Simulation summary

Calculations on Be7Co2Si2 (Pm, #6) with DFT-PBE yield an enthalpy of formation of -0.19 eV/atom.
With DFT-PBE, we obtain for HfCaN2 (R-3m, #166) an enthalpy of formation of -1.55 eV/atom.
Calculations on PbCdSe2 (P3m1) with r2SCAN+rVV10 yield an enthalpy of formation of -0.65 eV/atom.
With r2SCAN+D4, we obtain for Si3H10O3 (P1, #1) an enthalpy of formation of -0.72 eV/atom.
With DFT-r2SCAN, we obtain for CuZnP2O7 (C2) an enthalpy of formation of -1.99 eV/atom.
With DFT-r2SCAN, we obtain for K4CsI5 (Pmma, #51) an enthalpy of formation of -1.66 eV/atom.
With r2SCAN+rVV10, we obtain for cesium tetrathiotungstate (Pmn21, #31) an enthalpy of formation of -1.18 eV/atom.
Calculations on Tl2Ca(CO3)2 (R-3m) with optB86b-vdW yield an enthalpy of formation of -1.76 eV/atom.
With DFT-r2SCAN, we obtain for LiBC (P63/mmc) an enthalpy of formation of -0.44 eV/atom.
With DFT-PBE, we obtain for RhMn3B (P4mm, #99) an enthalpy of formation of 0.07 eV/atom.
Calculations on AgBaO2 (P4/mmm, #123) with DFT-r2SCAN yield an enthalpy of formation of -1.52 eV/atom.
With r2SCAN+U, we obtain for ScFe2F9 (P-3m1, #164) an enthalpy of formation of -3.17 eV/atom.
Calculations on V4GeBC2 (P-6m2, #187) with DFT-r2SCAN yield an enthalpy of formation of -0.51 eV/atom.
With r2SCAN+U, we obtain for V15Na8O27 (Cm, #8) an enthalpy of formation of -2.37 eV/atom.
With DFT-r2SCAN, we obtain for Cr2Mn3Se6 (R-3, #148) an enthalpy of formation of -0.85 eV/atom.
With DFT-r2SCAN, we obtain for CuCr4VS8 (P3m1) an enthalpy of formation of -0.97 eV/atom.